Calculated properties

[PET-MAD-S 1.6 (machine-learned potential)] matlockite-type BaFCl in P4/nmm, +2.4% shear deformation between [001] and [110]: strain energy Es = 0.872 meV per atom, tangential stress = 0.481 GPa
[DFT-PBEsol] KNaCdSn in F4̄3m: DOS within ~0.2 eV of EF = 0.127 states/eV per atom, Voigt–Reuss–Hill shear modulus = 14.79 GPa, E_VRH = 37.39 GPa, stiffness matrix element C11 = 45.42 GPa, stiffness matrix element C12 = 16.95 GPa, stiffness matrix element C44 = 15.17 GPa
[hybrid DFT (HSE06)] AuCuGa2Te4 in I-42m: electron effective mass = 0.05 mₑ
[DFT-PBEsol] CsIO3 in R3m (remark: without LO-TO splitting): top zone-centre optical mode = 727 cm-1
[TPSS] Sr2Nb2O7 in C2/m (remark: doubtful: it includes the strain energy of another functional's geometry): formation enthalpy = -2.93 eV per atom
[DFT-PBEsol] InGa₂B₂Bi₅ in R3m: lowest zone-center optical phonon frequency (negative if imaginary) = 20.88 cm-1
[DFT (r2SCAN)] Ta₂MoPd in Fm3̄m, lattice parameters set to Hf₂MoPd values: ⟨dNN⟩ = 2.851 Å, average distance from the Ta site to its 8 nearest neighbors = 2.851 Å
[HSE12s+SOC] LaPdGeN in P4/nmm: computed bandgap energy = 0.00 eV
[DFT (r2SCAN)] Hf₂InC in R3m: formation enthalpy = -0.82 eV per atom
[r2SCAN0] NaS in P-1: computed bandgap energy = 3.74 eV
[WC] TiAg₂Zn in I4/mmm: DOS within ~0.2 eV of EF = 0.518 states/eV per atom, mean carrier speed at the Fermi energy = 4.047 10⁵ m/s
[r2SCAN+D4] CsBrF2 in Pnnm, at 6 GPa: average electronic part of the relative permittivity = 2.830, n_avg (long-wavelength limit, mean over directions) = 1.682
[hybrid DFT (HSE06)] Sr₂PbSnO₆ in P2₁/c: V/N = 13.9 Å³ per atom
[DFT (r2SCAN)] Sr2Au3Si in R-3m: DOS within ~0.2 eV of EF = 0.355 states/eV per atom
[DFT-PBEsol] CsRb₂BiF₆ in R3, -1% equibiaxial strain in (0001): computed min. direct gap = 4.938 eV
[DFT (r2SCAN)] LiBO₂ in Cc: density = 2.173 g/cm³, ⟨dNN⟩ = 1.493 Å, unit-cell parameter a = 3.282 Å, length of lattice vector b = 10.64 Å, c lattice constant = 4.355 Å, lattice angle β of the conventional cell = 90.01 °; vs experiment: LiBO2 (phase not stated): density 2.18 g/cm³ (298 K, monoclinic)